[HSE06] HoBa2SbO6 in Fm-3m, No. 225, holes: S at carrier concentration 1e+18 cm⁻³ and T = 600 K = 812 μV/K, S at carrier concentration 1e+19 cm⁻³ and T = 600 K = 614 μV/K, S at carrier concentration 1e+20 cm⁻³ and T = 600 K = 416 μV/K, S at carrier concentration 1e+21 cm⁻³ and T = 600 K = 219 μV/K